Simulation summary

HSE06 hybrid DFT run on AlAs₂B₄P₃ [R3m], substitutional germanium impurity at the phosphorus site (site 1 of 3), 1 in every 12 substituted finished: computed largest energy gap near the Fermi level = 0.895 eV, computed E_gap (HOMO-LUMO) = 0.000 eV
HSE06 hybrid DFT run on GeO₈TiZr₂ [P2], substitutional antimony impurity at the germanium site, 1 in every 4 substituted finished: computed largest energy gap near the Fermi level = 3.485 eV, computed E_gap (HOMO-LUMO) = 0.935 eV, total magnetic moment per cell = 1 μ_B, maximum local spin moment = 0.161 μ_B